First-principles data

r²SCAN gives a (100)-oriented film of Zr3Ta2C5 (about 14 Å thick ({211} on the underlying cubic axes), with Cr for the outermost Ta) a net magnetization of 0.17 Bohr magnetons per atom. HSE predicts that Co4Ni5 (space group I4/mmm) has a mean density of states in a window of roughly ±0.2 eV centred on EF of 0.351 states/eV per atom, a spin polarization around the Fermi energy of -43.18 % and a highest spin moment of any atom of 2.025 μB. HSE gives Ca2YAl9 (space group R-3m) (remark: doubtful) a mean density of states in a window of roughly ±0.4 eV centred on EF of 0.332 states/eV per atom. GGA-PBEsol gives a neutral Ga vacancy (site 1 of 2) in Ga2Al3N5 (space group R3m) (40-atom cell) a cell spin magnetic moment of 2.958 μB and a highest spin moment of any atom of 0.536 μB. r²SCAN gives substitutional Li on the Ni site (site 3 of 4) in Ti2Co3Ni4Al5 (space group P4mm) (25% Li) a mean density of states in a window of roughly ±0.4 eV centred on EF of 0.546 states/eV per atom, a spin polarization around the Fermi energy of 14.28 %, a cell spin magnetic moment of 1.857 μB and a highest spin moment of any atom of 0.878 μB. r²SCAN predicts that a neutral H interstitial in hcp Cd (space group P63/mmc) (36-atom cell) has a mean density of states in a window of roughly ±0.4 eV centred on EF of 0.251 states/eV per atom. HISS predicts that the (10-10) surface of ScCu3Ga2 (space group P63/mmc) (10.7 Å film) (remark: doubtful) has a work function of 4.61 eV. r²SCAN predicts that Zr3TeSe2 (space group R32) has a Debye temperature from elastic constants of 368.3 K. GGA-PBEsol gives FeMn2S4 (space group Cm) a highest spin moment of any atom of 3.280 μB. HSE06+D3(BJ) predicts that a 2D form of SbTeCl (space group P3m1) (1 layer) has a theoretical lowest direct band-gap energy E_dir of 2.564 eV and a hole effective mass mh* harmonically averaged over directions of 0.935 m_e. r²SCAN predicts that Ti15RhAl8C8 (space group P3m1) has a mean density of states in a window of roughly ±0.4 eV centred on EF of 0.448 states/eV per atom. r2SCAN+rVV10 predicts that substitutional Rh on the Hf site in cubic Hf3N4 (space group I-43d) (1 in 12) has a theoretical width of the largest electronic gap close to EF of 0.912 eV and a theoretical highest occupied to lowest unoccupied eigenvalue gap of 0.000 eV. When undoped Hf3N4 (cubic (c-Hf3N4), I-43d) is measured, the band gap is 1.8 eV. GGA-PBEsol predicts that the (100) surface plane of Sr2Ag2Ge (space group C2/c) (9.8 Å film) has a surface energy per unit area of 0.72 J m⁻². PET-OMat-S (machine-learned potential) gives Al substituting for Pt in Y4Rh3Pt (space group P4/mmm) (1 in 4) a substitutional energy of 1.95 eV. r²SCAN gives a neutral P vacancy in YZrPSe (space group R3m) (28-atom cell) a mean density of states in a window of roughly ±0.4 eV centred on EF of 0.462 states/eV per atom. DD-PBE0 predicts that AgCd2TlS4 (space group I-42m) (remark: doubtful) has a theoretical width of the largest electronic gap close to EF of 1.010 eV. GGA-PBEsol gives substitutional Co on the Al site (site 2 of 2) in D022 NbAl3 (space group I4/mmm) (1 in 27) a mean density of states in a window of roughly ±0.4 eV centred on EF of 0.372 states/eV per atom, a spin polarization around the Fermi energy of -13.59 % and a highest spin moment of any atom of 0.816 μB. GGA-PBEsol predicts that the (100) surface plane of Ga4NPAs2 (space group I-42m) (8.0 Å film) has a work function of 4.57 eV. GGA-PBEsol predicts that the (101) surface of Ti3WIr2 (space group P4/mmm) (8.8 Å film) has a mean density of states in a window of roughly ±0.2 eV centred on EF of 0.995 states/eV per atom. GGA-PBEsol predicts that Tl4ZnHgSn2S8 (space group P2) has a ΔHf of -0.38 eV per atom. r²SCAN predicts that substitutional Sr on the Cs site in Cs2Ge3Te5 (space group C2/m) (1 in 6) has a substitutional energy of -0.87 eV. HISS predicts that neutral Ir on the Sb site (4-fold site) in Sr2IrRh4Sb3 (space group P-4m2) (30-atom cell) has a mean density of states in a window of roughly ±0.4 eV centred on EF of 0.524 states/eV per atom. r²SCAN predicts that La substituting for Mg (site 2 of 2) in Mg3Zn4O7 (space group Imm2) (1 in 6) has a unit-cell parameter a of 3.304 angstrom, a b lattice parameter of 23.17 angstrom, a c of 4.563 angstrom, an average bond length at the dopant site (4 nearest neighbors) of 2.283 angstrom and a volumetric strain based on volume per atom of 5.681 %. TASK gives Li3UO4 (space group I4/mmm) a net magnetization of 0.12 Bohr magnetons per atom.